Computed values

TaRuSb (space group F-43m), neutral Ru on the Sb site (RuSb), vs. pure elements, 24 atoms/cell; PET-OMat-S (machine-learned potential); energy of formation 3.48 eV